DFT results

Se5 Ta2 [#59] by DFT (PBE) → calculated direct gap E_g,dir 0.811 eV
chalcopyrite AGS [#122] by PBE0@PBE → calculated direct gap E_g,dir 2.945 eV; vs observed: band gap = 2.7 eV (chalcopyrite, 298 K)
GaP, (110) film, about 10 Å thick by r2SCAN+SOC → calculated direct gap E_g,dir 1.928 eV
Al2SeS [R3m], sheet, 2 layers by MS2 → calculated direct gap E_g,dir 2.900 eV
germanium [#206], (110) surface plane, 7.5 Å film with H-terminated surfaces by DFT (PBE) → calculated direct gap E_g,dir 0.518 eV
Bi2 S3 Sb2 Te3 [#8], (010) surface plane, 6.2-Å-thick slab by HSE06 hybrid DFT (remark: doubtful: the cell's symmetry or starting geometry may have kept it from a lower structure) → calculated direct gap E_g,dir 0.675 eV
3R-tungsten disulphide by LDA (VWN) → calculated direct gap E_g,dir 1.907 eV; vs observed: smallest direct gap = 2.06 eV (3R, 77 K, A exciton transition energy, exciton binding not added)
KGaF4 [I-4m2], (100) surface, 3.7 Å film by HSE06 hybrid DFT (remark: doubtful: the result may owe much to the strain of another method's geometry) → calculated direct gap E_g,dir 6.823 eV